Calculations on a KMgSb(100) slab (space group P4/nmm) (thickness t = 14.5 Å) with DFT-PBE yield a mean NN distance of 3.108 angstrom, a z_max − z_min of the slab's atomic positions of 12.22 angstrom and a minimum distance between any two atoms of 2.780 angstrom.
Calculations on a RhPt(10-10) slab (space group R-3m) (thickness t = 4.7 Å) with DFT-PBEsol yield a mean NN distance of 2.565 angstrom, a z_max − z_min of the slab's atomic positions of 4.171 angstrom and a minimum distance between any two atoms of 2.528 angstrom.
Calculations on the (010) surface of CoNiSi2 (space group Pmc21) (5.8 Å film) with DFT-PBE yield a mean NN distance of 2.232 angstrom, a z_max − z_min of the slab's atomic positions of 4.846 angstrom and a minimum distance between any two atoms of 2.202 angstrom.
With DFT-PBEsol, we obtain for the (010) surface of Ta2O5 (space group Pmmn) (19.5 Å film) a mean NN distance of 1.921 angstrom, a z_max − z_min of the slab's atomic positions of 17.46 angstrom and a minimum distance between any two atoms of 1.872 angstrom.
With DFT-PBEsol, we obtain for a ZrS2(001) slab (space group P2_1/c) (thickness t = 6.2 Å) a mean NN distance of 2.424 angstrom, a z_max − z_min of the slab's atomic positions of 5.577 angstrom and a minimum distance between any two atoms of 2.290 angstrom.
Calculations on an atomically thin sheet of Bi4S3Te3 (space group C2/m) (number of layers: 1) with PBE+D3(BJ) yield a mean NN distance of 2.854 angstrom, a distance between the outermost atomic planes of 7.860 angstrom, a cell parameter a of 4.171 angstrom and a cell parameter along the b axis of 7.134 angstrom.
With DFT-PBEsol, we obtain for the (10-10) surface of CrMn3Te4 (space group P-3m1) (7.1 Å film) (remark: not the ground state) a mean NN distance of 2.716 angstrom, a z_max − z_min of the slab's atomic positions of 6.089 angstrom and a minimum distance between any two atoms of 2.648 angstrom.
With DFT-PBE, we obtain for the (001) surface of PtCu4 (space group Immm) (6.6 Å film) a mean NN distance of 2.537 angstrom, a z_max − z_min of the slab's atomic positions of 5.171 angstrom and a minimum distance between any two atoms of 2.525 angstrom.
With DFT-PBE, we obtain for the (110) surface of zinc-blende FeN (space group F-43m) (10.5 Å film) (remark: doubtful) a mean NN distance of 1.811 angstrom, a z_max − z_min of the slab's atomic positions of 9.162 angstrom and a minimum distance between any two atoms of 1.759 angstrom.
With DFT-PBEsol, we obtain for the (001) surface of MnP (space group Pnma) (8.7 Å film) a mean NN distance of 2.255 angstrom, a z_max − z_min of the slab's atomic positions of 7.963 angstrom and a minimum distance between any two atoms of 2.234 angstrom.
With PBE+D3(BJ), we obtain for an atomically thin sheet of Mg2SiSe6S (space group R3) (number of layers: 1) a mean NN distance of 2.334 angstrom, a distance between the outermost atomic planes of 3.470 angstrom and a cell parameter a of 6.383 angstrom.
With DFT-PBEsol, we obtain for a MgAgAs-type TiPtGe(110) slab (thickness t = 6.3 Å) a mean NN distance of 2.509 angstrom, a z_max − z_min of the slab's atomic positions of 4.298 angstrom and a minimum distance between any two atoms of 2.469 angstrom.
With DFT-PBEsol, we obtain for the (010) surface of NbMo2 (space group Fmmm) (11.3 Å film) a mean NN distance of 2.690 angstrom, a z_max − z_min of the slab's atomic positions of 9.049 angstrom and a minimum distance between any two atoms of 2.651 angstrom.
With DFT-PBE, we obtain for a CoNi2Si6(100) slab (space group Immm) (thickness t = 5.7 Å) a mean NN distance of 2.317 angstrom, a z_max − z_min of the slab's atomic positions of 3.884 angstrom and a minimum distance between any two atoms of 2.283 angstrom.
With PBE+D3(BJ), we obtain for an atomically thin sheet of Sb2Se2Te (space group R3m) (2-layer-thick film) a mean NN distance of 2.909 angstrom, a distance between the outermost atomic planes of 16.55 angstrom and a mean interlayer d-spacing of 9.585 angstrom.
Calculations on the (100) surface of MnP-type NiSi (space group Pnma) (5.1 Å film) with DFT-PBEsol yield a mean NN distance of 2.259 angstrom, a z_max − z_min of the slab's atomic positions of 4.108 angstrom and a minimum distance between any two atoms of 2.244 angstrom.
Calculations on the (100) surface of ZrTa4C5 (space group C2/m) (18.3 Å film) with DFT-PBEsol yield a mean NN distance of 2.156 angstrom, a z_max − z_min of the slab's atomic positions of 17.13 angstrom and a minimum distance between any two atoms of 2.005 angstrom.
With DFT-PBEsol, we obtain for a MoSi2-type Ti2Pd(100) slab (thickness t = 6.2 Å) a mean NN distance of 2.627 angstrom, a z_max − z_min of the slab's atomic positions of 4.489 angstrom and a minimum distance between any two atoms of 2.626 angstrom.
With DFT-PBEsol, we obtain for a PtTe2(11-20) slab (space group P-3m1) (thickness t = 6.1 Å) a mean NN distance of 2.611 angstrom, a z_max − z_min of the slab's atomic positions of 3.880 angstrom and a minimum distance between any two atoms of 2.584 angstrom.
Calculations on an AlGaN2(100) slab (space group Pca2_1) (thickness t = 8.2 Å) with DFT-PBE yield a mean NN distance of 1.848 angstrom, a z_max − z_min of the slab's atomic positions of 6.347 angstrom and a minimum distance between any two atoms of 1.775 angstrom.
Calculations on a RbInTe2(101) slab (space group I4/mcm) (thickness t = 5.6 Å) with DFT-r2SCAN yield a mean NN distance of 3.053 angstrom, a z_max − z_min of the slab's atomic positions of 3.890 angstrom and a minimum distance between any two atoms of 2.812 angstrom.
With DFT-PBEsol, we obtain for a GaSb-I(110) slab (thickness t = 8.6 Å) a mean NN distance of 2.637 angstrom, a z_max − z_min of the slab's atomic positions of 7.073 angstrom and a minimum distance between any two atoms of 2.626 angstrom.
Calculations on an atomically thin sheet of Ni2SSe (space group P4mm) (3-layer-thick film) with rev-vdW-DF2 yield a mean NN distance of 2.238 angstrom, a distance between the outermost atomic planes of 12.26 angstrom and a mean interlayer d-spacing of 4.860 angstrom.
Calculations on the (010) surface of BaSeO3 (space group P21/m) (8.5 Å film) with DFT-PBEsol yield a mean NN distance of 1.898 angstrom, a z_max − z_min of the slab's atomic positions of 7.975 angstrom and a minimum distance between any two atoms of 1.692 angstrom.